formula; symmetry; case; method; energy of formation [eV]
Cd7MgTe8; Fmm2; neutral tellurium vacancy (site 3 of 4), 32-atom cell, μi = μi(pure element); DFT-PBEsol; 2.60
Zn4Cd3S7; Cm; neutral cadmium vacancy (site 1 of 3), 28-atom cell, μi = μi(pure element); DFT (r2SCAN); 4.33